First-principles data

PBEsol on HSE06 geometries gives Li substituting for Al (LiAl) in wurtzite aluminum nitride [P63mc] (charge -1, spin 1/2, about C3v symmetry, nucleus: Al with 4 N at 1.89 to 1.91 Å, 2.83 Å from the atom with the most spin) a quadrupole coupling constant CQ(²⁷Al) of 2.28 MHz and a net unpaired spin inside the atomic Voronoi polyhedron of -0.001 electrons. r2SCAN on HSE06 geometries gives Se substituting for O (SeO) in alpha-aluminum oxide (charge +1, spin 1/2, about C2 symmetry, nucleus: Al with 6 O at 1.85 to 2.04 Å, 4.74 Å from the atom with the most spin, mean of 2 alike) (remark: this charge is never the stable one) a quadrupole coupling constant CQ(²⁷Al) of 3.01 MHz and a net unpaired spin inside the atomic Voronoi polyhedron of 0.005 electrons.